Computed values

α-Al2O3 (space group R-3c), Cl on O's site next to Cl on O's site, charge +1, spin 1/2, about C1 symmetry, nucleus: Al with 6 O at 1.93 to 2.01 Å, 2.63 Å from the atom with the most spin; r²SCAN on HSE06 geometries (remark: this charge is never the stable one; the isotropic part lacks core polarization); ²⁷Al Fermi contact coupling A$_{iso}$: 232 MHz; b(²⁷Al) = (A$_∥$ − A$_{iso}$)/2: 15.9 MHz
wurtzite AlN, Si-vacancy pair (Si$_\text{Al}$–Va$_\text{Al}$), net spin 2 μB at charge +2 and 3 μB at charge +1, in a metastable form at charge +2; r2SCAN (remark: may be a broken-symmetry spin state; the spin is unsure; the pair isn't bound at some charges; one charge would lose its carrier to a band; from an extrapolated curve; such barriers missed their lab check, and real ones can be far lower); Marcus activation energy for hole capture by the defect in charge state +1: 0.36 eV
one adsorbed P atom on an Pt(111) substrate; r²SCAN+rVV10 (remark: not checked against measurements; the program warned about an electronic state); adatom adsorption energy E$_{ads}$ (gas-phase atom as zero, negative if bound): -5.890 eV
a-In-Zn-O (cation ratio In:Zn = 1:2), Zn atom (with a share of the trapped electrons; neighbours O at 1.95, 2.01 and 2.05 Å; nearest metal In at 2.56 Å; 4.64 Å from the defect) at interstitial H (charge -1; as a hydroxyl; nearest metals Zn at 2.5 Å, Zn at 2.7 Å, In at 2.8 Å, Zn at 2.8 Å and In at 3.1 Å); LAK on r²SCAN geometries (remark: such values missed their lab check; a learned potential made the glass; it may ionize in a larger cell; metals trap two of the electrons, and in HSE06 such forms are almost never as stable as charge +1; includes a lasting rearrangement of the glass); ⁶⁷Zn NMR quadrupolar coupling parameter C_Q: -20.5 MHz; η$_Q$: 0.51
gaseous Ru(CH3N(CH3)NH)Cl3; ωB97X-D3(BJ) (remark: a ground state's spin is unsure); magnitude of the dipole moment: 8.05 D
SiH$_3$CH$_3$(ads) → SiH$_2$CH$_3$(ads) + H(ads) on Me-amd-precovered (1.9 nm⁻²) Ni/Si-terminated NiSi(111), 1.54 nm² cell, Me-amd: N,N'-dimethylacetamidinate; rev-vdW-DF2 (remark: this method missed its lab check on clean surfaces' barriers; the search may have missed a lower arrangement of the layer); intrinsic activation energy of the surface step, from the adsorbed reactant: 0.40 eV; energy of the activated complex relative to the reactant in the gas phase: 0.02 eV
wurtzite GaN (space group P6$_3$mc, #186), In-vacancy pair (In$_\text{Ga}$–Va$_\text{Ga}$), charge -1, spin 1, about Cs symmetry, nucleus: N with 3 Ga at 1.92 to 1.93 Å, with the most spin, mean of 2 alike; HSE06; ¹⁴N principal hyperfine coupling constant (smallest in magnitude): -0.04 MHz; ¹⁴N A-tensor eigenvalue of intermediate magnitude: 0.12 MHz; principal ¹⁴N hyperfine coupling constant of largest magnitude: 57.2 MHz; core-polarization contribution to the ¹⁴N isotropic hyperfine coupling constant: -19.4 MHz
diamond (C), NV center (N$_\text{C}$–Va$_\text{C}$), charge -1, C3v symmetry, atom: the defect's N, with 3 C as neighbours; PBEsol at r²SCAN's lattice; Einstein wavenumber ν̃_E in the stiffest direction with the remaining atoms held fixed: 930 cm-1